Na2HgMnCl6 in R3, No. 146, collinear AFM, moments changing sign from one (10-11) plane to the next / v2-sregTM / largest spin moment on one atom: 4.435 μB
WCr2PtP in P4/mmm, No. 123 / SCAN (remark: doubtful: it includes the strain energy of another functional's geometry) / formation energy: 0.53 eV per atom
MgHg2Te3 in Cc, No. 9 / TM / theoretical band gap: 0.56 eV
C14 TiCr2 in P63/mmc / PBEsol / density of states within about 0.4 eV of the Fermi level: 0.760 states/eV per atom